First-principles data

- Si at the Σ11 (332)[1-10] symmetric tilt grain boundary in bcc W, substituting for W, 1.06 solute atoms per nm²: r²SCAN shortest Si-W distance 2.53 Å, Bader charge of the Si solute -0.53 e, expansion normal to the boundary, relative to the clean one -0.05 Å